Q: What does PBEsol on rescaled r2SCAN geometries give for He bound to the N vacancy in tetragonal NTi2 [P4_2/mnm] (He adjacent to 4 Ti) (remark: not checked against measurements)?
A: The Eb of interstitial He to the vacancy (no ZPE, Eb > 0 for attraction) is 0.39 eV and the Eb(He–vacancy) for interstitial He (positive = bound, incl. r²SCAN ZPE) is 0.37 eV.

Q: What does r2SCAN+rVV10 on rescaled r2SCAN geometries give for He trapped at a vacancy of Al in NbAl3 [I4/mmm] (the lowest of the inequivalent Al sites, He next to 4 Nb and 8 Al) (remark: not checked against measurements)?
A: The Eb of interstitial He to the vacancy (no ZPE, Eb > 0 for attraction) is 2.42 eV and the Eb(He–vacancy) for interstitial He (positive = bound, incl. r²SCAN ZPE) is 2.46 eV.

Q: What does DFT (r2SCAN) give for He bound to the Al vacancy in cubic AlRh [Pm-3m] (He with 8 Rh and 6 Al neighbors) (remark: not checked against measurements)?
A: The Eb of interstitial He to the vacancy (no ZPE, Eb > 0 for attraction) is 3.85 eV and the E_bind(He_i–vacancy) incl. ZPE (attraction positive) is 3.89 eV.

Q: What does PBEsol on rescaled r2SCAN geometries give for He bound to the C vacancy in hexagonal AlCTi2 [P6_3/mmc] (He adjacent to 3 Ti) (remark: not checked against measurements)?
A: The Eb of interstitial He to the vacancy (no ZPE, Eb > 0 for attraction) is 0.33 eV and the Eb(He–vacancy) for interstitial He (positive = bound, incl. r²SCAN ZPE) is 0.31 eV.

Task: estimate the r2SCAN+rVV10 on rescaled r2SCAN geometries result for He bound to the Si vacancy in cubic Ni3Si [Pm-3m] (He adjacent to 12 Ni) (remark: not checked against measurements).
Answer: Eb of interstitial He to the vacancy (no ZPE, Eb > 0 for attraction) 3.57 eV and Eb(He–vacancy) for interstitial He (positive = bound, incl. r²SCAN ZPE) 3.60 eV

Task: estimate the r2SCAN+rVV10 on rescaled r2SCAN geometries result for He bound to the Ti vacancy in tetragonal AlTi [P4/mmm] (He with 4 Ti and 8 Al neighbors) (remark: not checked against measurements; run without spin, though r2SCAN would give the crystal moments).
Answer: Eb of interstitial He to the vacancy (no ZPE, Eb > 0 for attraction) 2.45 eV and Eb(He–vacancy) for interstitial He (positive = bound, incl. r²SCAN ZPE) 2.49 eV